Crystal & Symmetry & System & Theory & Remark & Result & lab value \\
\hline
Bi$_2$S$_2$Te & R$\bar{3}$m, no. 166 & - & PBEsol+D3(BJ) & doubtful & reciprocal of the direction-averaged inverse hole effective mass 1.660 mₑ & - \\
Ga$_3$AlN$_3$P & Pm, no. 6 & - & mBJ & - & reciprocal of the direction-averaged inverse hole effective mass 0.486 mₑ & - \\
Ba$_4$RbCs$_3$As$_2$Sb$_2$ & I4mm, no. 107 & - & DFT (LDA) & doubtful & reciprocal of the direction-averaged inverse hole effective mass 1.097 mₑ & - \\
CuInS$_2$ (copper indium sulfide) & Pnma, no. 62 & - & DFT-r2SCAN & doubtful & reciprocal of the direction-averaged inverse hole effective mass 0.892 mₑ & CuInS2 (roquesite, I-42d): hole mass 1.3 m_e (Hall effect) \\
CdI$_2$ (cadmium(II) iodide) & R$\bar{3}$m, no. 166 & nanosheet, 4 ML & rVV10 & - & reciprocal of the direction-averaged inverse hole effective mass 0.669 mₑ & - \\
PbZrO$_4$ & I4$_1$md, no. 109 & - & DFT-r2SCAN & - & reciprocal of the direction-averaged inverse hole effective mass 1.881 mₑ & - \\
RuFeSrO$_6$ & P312, no. 149 & - & r2SCAN+rVV10 & doubtful: the gap is so narrow that the bands may be inverted & reciprocal of the direction-averaged inverse hole effective mass 3.354 mₑ & - \\
Y$_2$Ba$_2$Te$_3$SeH$_2$ & Fmmm, no. 69 & - & DFT-r2SCAN & - & reciprocal of the direction-averaged inverse hole effective mass 0.330 mₑ; enthalpy of mixing ΔH$_{mix}$ from the P4/mmm end members BaYSe$_2$H and BaYTe$_2$H 11.44 meV per atom & - \\
Al$_4$P$_3$As & P3m1, no. 156 & - & DFT (LDA) & - & reciprocal of the direction-averaged inverse hole effective mass 0.359 mₑ & - \\
SnZrTe$_4$ & Cmc2$_1$, no. 36 & nanosheet, 2 ML & rev-vdW-DF2 & - & reciprocal of the direction-averaged inverse hole effective mass 0.412 mₑ & - \\
CaCu$_2$SiTe$_4$ & Fmm2, no. 42 & - & DFT-PBEsol & doubtful & reciprocal of the direction-averaged inverse hole effective mass 0.475 mₑ & - \\
Pt$_3$MnO$_8$ & R$\bar{3}$m, no. 166 & - & optB88-vdW & not the ground state & reciprocal of the direction-averaged inverse hole effective mass 6.768 mₑ; largest on-site spin moment 2.739 μB & - \\
ZrHf$_3$S$_2$Se$_6$ & Pm, no. 6 & - & r2SCAN+D3(BJ) & - & reciprocal of the direction-averaged inverse hole effective mass 0.739 mₑ & - \\
HfK$_2$H$_2$F$_4$ & Amm2, no. 38 & - & TASK & doubtful & reciprocal of the direction-averaged inverse hole effective mass 2.917 mₑ & - \\
GaIn$_7$Se$_8$ & Cm, no. 8 & nanosheet, 2 ML & DFT (LDA) & - & reciprocal of the direction-averaged inverse hole effective mass 2.216 mₑ & - \\
TeAsI & P2$_1$/m, no. 11 & - & DFT (LDA) & - & reciprocal of the direction-averaged inverse hole effective mass 0.570 mₑ & - \\
SnAg$_2$BaS$_2$Se$_2$ & C2, no. 5 & - & vdW-DF-C09 & - & reciprocal of the direction-averaged inverse hole effective mass 0.415 mₑ & - \\
K$_2$SBr$_3$Cl$_3$ & Fmm2, no. 42 & - & DFT-PBEsol & doubtful & reciprocal of the direction-averaged inverse hole effective mass 0.967 mₑ & - \\
Sn$_2$Zr$_2$S$_7$Se & Pm, no. 6 & nanosheet, number of layers: 1 & rVV10 & - & reciprocal of the direction-averaged inverse hole effective mass 0.400 mₑ & - \\
AlCd$_2$AgS$_4$ & I$\bar{4}$2m, no. 121 & - & DFT-HSE06 & doubtful & reciprocal of the direction-averaged inverse hole effective mass 1.268 mₑ & - \\
SnZrS$_4$ & C2/m, no. 12 & - & TASK & doubtful: differences from other cells or methods may come from unequal k-meshes, smearings or other settings & reciprocal of the direction-averaged inverse hole effective mass 0.910 mₑ & - \\
Sr5N2S2 & C2/m & - & DFT (LDA) & - & reciprocal of the direction-averaged inverse hole effective mass 2.060 mₑ & - \\
CuInSe$_2$ (copper indium diselenide) & I$\bar{4}$2m, no. 121 & - & PBEsol+D3(BJ) & - & reciprocal of the direction-averaged inverse hole effective mass 3.001 mₑ & CuInSe2 (chalcopyrite, I-42d): hole mass 0.71 m_e (300 K) \\
NaH$_3$O$_2$ & Pbca, no. 61 & nanosheet, 2 ML & HSE06+D3 & doubtful & reciprocal of the direction-averaged inverse hole effective mass 6.471 mₑ & - \\